DFT results

According to mBEEF, mercury replacing gold (next to 1 Au, 1 In and 6 Sn) in Sn₃InAu₂ (space group P6̄m2) (1 in every 12 substituted) (remark: doubtful: it includes the strain energy of another functional's geometry) has a substitution energy of 0.83 eV.
At the r²SCAN level, Ni₂CoTa (space group I4̄m2) shows a volume of 11.9 Å³/atom.